Simulation summary

1. WMoS$_{3}$Se, atomically thin sheet, uniaxial strain of +2% in the sheet plane, transverse to the shortest primitive vector: mTASK mean electron mass 0.34 m_e
2. Sn$_{4}$Cd$_{4}$Te$_{3}$Se$_{5}$ [Cmm2, no. 35]: r2SCAN+rVV10 mean electron mass 0.24 m_e
3. LiHg$_{2}$AlSe$_{4}$ [I$\bar{4}$, no. 82]: r2SCAN+D3(BJ) mean electron mass 0.17 m_e
4. WMoS$_{2}$Te$_{2}$ [R3m, no. 160]: r2SCAN+D3(BJ) (remark: doubtful: the gap is so narrow that the bands may be inverted) mean electron mass 0.70 m_e
5. RbAlSe$_{2}$O$_{8}$ [P$\bar{3}$m1, no. 164], at 8 GPa: mTASK mean electron mass 0.58 m_e
6. xenon(II) fluoride (XeF$_{2}$) [I4/mmm, no. 139]: r2SCAN+rVV10 mean electron mass 1.53 m_e
7. Ru2As3P [Pm]: DFT-PBEsol mean electron mass 0.70 m_e
8. ordered Cs1.5Rb0.5KP [#156]: DFT-r2SCAN mean electron mass 0.21 m_e
9. C2H8MgN2O4S2 [P21/c], at 2 GPa: rVV10 mean electron mass 0.76 m_e
10. silicon(IV) oxide (SiO$_{2}$) [P2$_{1}$2$_{1}$2$_{1}$, no. 19], -0.5% isotropic strain within the (001) plane: DFT-r2SCAN mean electron mass 0.53 m_e; vs experiment: SiO2 (amorphous): electron mass 0.5 m_e (film, tunnelling effective mass, thermally grown thin oxide, Fowler-Nordheim tunnelling)
11. YAl$_{3}$B$_{2}$N$_{6}$ [P3m1, no. 156], at 10 GPa: rev-vdW-DF2 (remark: doubtful) mean electron mass 1.84 m_e
12. GaNbO4 [Pnc2]: MS2 (remark: doubtful) mean electron mass 1.41 m_e
13. NaBaZnSb [F$\bar{4}$3m, no. 216], in the unit cell of NaBaHgSb: DFT-HSE06 mean electron mass 0.21 m_e
14. oxygen (O) [Cmme, no. 67]: PBEsol+D3 mean electron mass 0.82 m_e
15. CsNaZn$_{3}$O$_{4}$ [Cm, no. 8]: DFT-PBEsol mean electron mass 0.25 m_e
16. ScCuHf$_{2}$N$_{4}$ [Cmcm, no. 63]: GAM mean electron mass 0.51 m_e
17. Sc$_{2}$GeO$_{5}$ [C2/c, no. 15], +2% [010] uniaxial strain: WC mean electron mass 0.91 m_e
18. C10H7Sb3 [P-1]: r2SCAN+D3(BJ) (remark: doubtful) mean electron mass 0.72 m_e
19. Sr$_{4}$Ga$_{6}$O$_{12}$S [I$\bar{4}$3m, no. 217], +2.25% isotropic strain within the (001) plane: DFT-r2SCAN mean electron mass 0.41 m_e
20. LaLiCdAs$_{2}$ [P3m1, no. 156], +0.75% isotropic strain within the (0001) plane: DFT (LDA) (remark: doubtful: the result may owe much to the strain of another method's geometry) mean electron mass 0.15 m_e
21. YGaH6 [Fm-3m]: DFT-r2SCAN mean electron mass 0.32 m_e
22. Al$_{2}$SeS [P2$_{1}$/m, no. 11]: MS-PBEl (remark: doubtful) mean electron mass 0.46 m_e
23. Pb$_{3}$MoO$_{6}$ [C2/m, no. 12], -1% isotropic strain within the (001) plane: WC mean electron mass 0.64 m_e
24. Mg$_{2}$ScNbO$_{6}$ [Fm$\bar{3}$m, no. 225]: DFT-PBEsol mean electron mass 0.27 m_e
25. Ga2AlSb2P [Imm2]: SCAN+rVV10 mean electron mass 0.26 m_e
26. In$_{3}$Ga$_{5}$P$_{6}$As$_{2}$ [R3m, no. 160]: DFT-r2SCAN mean electron mass 0.15 m_e
27. Sc5Ga3N8 [P2/m]: DFT-r2SCAN (remark: doubtful) mean electron mass 0.41 m_e
28. Sr$_{3}$TaN$_{3}$ [Cmcm, no. 63]: BLYP mean electron mass 0.78 m_e
29. WSe2 [P-6m2], at 2 GPa: DFT (LDA) mean electron mass 0.46 m_e
30. C10H6Ga2F4N4 [C2/m], +3% uniaxial strain along [001]: rVV10 mean electron mass 2.40 m_e
31. AgGaSe$_{2}$O$_{8}$ [C2/m, no. 12]: DFT (LDA) mean electron mass 0.40 m_e
32. ScAuS2 [R-3m]: DFT-r2SCAN mean electron mass 0.68 m_e